SOGGA predicts that ZnCoTi<sub>2</sub> (space group P4/mmm, No. 123) (remark: doubtful: it includes the strain energy of another functional's geometry) has an E<sub>form</sub> of -0.3 eV/atom. r2SCAN meta-GGA predicts that P substituting for N (next to 1 Ge and 3 Si) in ordered Sn<sub>0.5</sub>GeSi<sub>1.5</sub>N<sub>4</sub> (space group R-3m, No. 166) (1 out of 16) has a calculated largest eigenvalue gap in the neighborhood of the Fermi level of 0.908 eV and a calculated E<sub>LUMO</sub> − E<sub>HOMO</sub> of 0.908 eV. DFT (PBEsol) gives the (010) facet of Al<sub>5</sub>ZnSc<sub>6</sub> (space group Cmmm, No. 65) (t<sub>film</sub> = 21.2 Å) a surface energy of 1.5 J/m2. AM05 predicts that neutral antisite Fe on the Ta sublattice in barium iron tantalate (Ba<sub>2</sub>FeTaO<sub>6</sub>) (space group Fm-3m, No. 225) (supercell size: 40 atoms) (remark: not the ground state; doubtful: the moment doesn't fit the electron count, so bands are partly filled on this k-mesh) has a total spin moment per cell of 22.33 μ_B and a largest local magnetic moment (spin contribution) of 3.944 μ_B.